{"compound": "near-interfacial V_Si center in a SiO2-on-Si(110) stack", "system": "4.7 Å into the Si from interface 1, at a site bonded to 4 Si", "method": "HSE06", "remark": "one site in one model; this method missed its lab check", "A_iso(29Si) of the atom with the highest spin population, q = +1 [MHz]": -241.5}
{"compound": "near-interfacial V_Si center in a HfO2-on-Si(001) stack", "system": "1.7 Å into the Si from interface 1, the upper (001) face of Si against HfO2, at a site bonded to 4 Si", "method": "HSE06", "remark": "one site in one model; this method missed its lab check", "A_iso(29Si) of the atom with the highest spin population, q = -1 [MHz]": -551.3}
{"compound": "a Si vacancy near the interface of Si4O5N2 on Si(001)", "system": "5.0 Å into the Si from interface 2, at a site bonded to 4 Si", "method": "HSE06", "remark": "one site in one model; the defect moves or rebonds away from this site; this method missed its lab check", "A_iso(29Si) of the atom with the highest spin population, q = -1 [MHz]": -499.6}
{"compound": "Hf interstitial defect in the vicinity of the monoclinic HfO2(001)/a-SiO2 interface", "system": "1.1 Å into the amorphous SiO2 from interface 2, bonded to 5 O at charge +4, bonded to 6 O at charge -2", "method": "HSE06", "remark": "one site in one model; the defect moves or rebonds away from this site; this method missed its lab check", "A_iso(29Si) of the atom with the highest spin population, q = -1 [MHz]": -186.1}
{"compound": "a Si dangling bond (backed by two C and one N) near the interface of nitrided SiO2 on 4H-SiC(11-20)", "system": "0.7 Å into the 4H-SiC from interface 2", "method": "HSE06", "remark": "one site in one model; this method missed its lab check", "A_iso(29Si) of the atom with the highest spin population, q = 0 [MHz]": -722.8}
{"compound": "V_Si near the interface of a pseudomorphic Si0.75Ge0.25 epilayer on Si(001)", "system": "0.7 Å into the Si from interface 1, at a site bonded to 4 Si", "method": "HSE06", "remark": "one site in one model; this method missed its lab check", "A_iso(29Si) of the atom with the highest spin population, q = +1 [MHz]": -273.1}
{"compound": "Si DB with Si_2O backbonding near the interface of Al2O3/SiO2/Si(001)", "system": "0.5 Å into the Si from interface 4, the lower (001) face of Si against SiO2", "method": "HSE06", "remark": "one site in one model; this method missed its lab check", "A_iso(29Si) of the atom with the highest spin population, q = 0 [MHz]": -512.4}
{"compound": "a Si vacancy near the interface of HfO2/SiO2 on Si0.75Ge0.25(001) strained to Si", "system": "7.3 Å into the Si0.75Ge0.25 from interface 1, the upper (001) face of Si0.75Ge0.25 against SiO2, at a site bonded to 2 Ge + 2 Si", "method": "HSE06", "remark": "one site in one model; this method missed its lab check", "A_iso(29Si) of the atom with the highest spin population, q = -1 [MHz]": -421.0}
{"compound": "Si vacancy close to the SiO2/strained Si0.75Ge0.25(001) interface (in-plane lattice constant of Si)", "system": "3.3 Å into the Si0.75Ge0.25 from interface 2, at a site bonded to 1 Ge + 3 Si", "method": "HSE06", "remark": "one site in one model; this method missed its lab check", "A_iso(29Si) of the atom with the highest spin population, q = +1 [MHz]": -255.2}
{"compound": "an N vacancy with added 2 H near the interface of Si3N4 on Si(001)", "system": "0.1 Å into the Si from interface 1", "method": "HSE06", "remark": "one site in one model; this method missed its lab check", "A_iso(29Si) of the atom with the highest spin population, q = 0 [MHz]": -280.5}
{"compound": "N vacancy near the SiO2/Si3N4 interface", "system": "5.8 Å into the amorphous Si3N4 from interface 1, at a site bonded to 3 Si", "method": "HSE06", "remark": "one site in one model; this method missed its lab check", "A_iso(29Si) of the atom with the highest spin population, q = -2 [MHz]": -915.1}
{"compound": "O vacancy near the interface of HfO2/SiO2 on the Si(001) substrate", "system": "2.2 Å into the amorphous SiO2 from interface 1, the upper (001) face of Si against SiO2, at a site bonded to 2 Si", "method": "HSE06", "remark": "one site in one model; this method missed its lab check", "A_iso(29Si) of the atom with the highest spin population, q = +1 [MHz]": -1273.5}